Simulation summary

| Crystal | System | Theory | d_min(Sc-Cu) at the Sc solute [Å] | QTAIM charge of the Sc solute [e] | Voronoi volume of the Sc solute [Å3] |
|---|---|---|---|---|---|
| fcc Cu Σ5 (001) twist grain boundary containing Sc | most stable site, one solute atom per 0.64 nm² | r2SCAN | 2.69 | 1.58 | 14.3 |